Computed values

Compound	Symmetry	Theory	Result	measured
berlinite (aluminium phosphate)	P3₁21	HSE06	theoretical minimum direct energy gap 7.82 eV	-
AcNbO₆Ra₂	R-3	HSE06	theoretical minimum direct energy gap 4.71 eV; ρ 8.39 g/cm^3; energy relative to competing phases 15 meV/atom	-
NbO₆ScSr₂	Fm-3m	HSE06	theoretical minimum direct energy gap 4.28 eV	-
Rb2LiScF6	Fm-3m	HSE06	theoretical minimum direct energy gap 9.42 eV; ρ 3.79 g/cm^3; energy relative to competing phases 6 meV/atom	-
Ba2LaInSe5	Cmc21	HSE06	theoretical minimum direct energy gap 1.92 eV	-
Na3As-type sodium phosphide	-	HSEsol	theoretical minimum direct energy gap 1.10 eV; ρ 1.83 g/cm^3; energy relative to competing phases -149 meV/atom	density = 1.74 g/cm³
CrVO3F	P1	r²SCAN+U	theoretical minimum direct energy gap 0.66 eV	-
AgCdSe₂Tl	Pmc2₁	HSE06	theoretical minimum direct energy gap 1.48 eV	-